Calculated properties

LDA gives Ag1 In1 Zr6 (Pm-3) a D(E) averaged from about 0.4 eV below to about 0.4 eV above EF of 0.926 states/eV per atom.